Calculated properties

Q: What does rev-vdW-DF2 give for the reaction AlCpI* → Al(Cp)* + I* on Al-terminated Al3Ta(110) (remark: this method missed its lab check)?
A: The energy barrier for the surface reaction from the adsorbed initial state is 0.27 eV.

Q: What does r2SCAN with HSE06 band edges give for a P substitutional on B in cubic boron monoarsenide in F4̄3m, no. 216?
A: The max. stable charge state q is 2 e and the lowest value of q among the stable charge states is 0.00 e.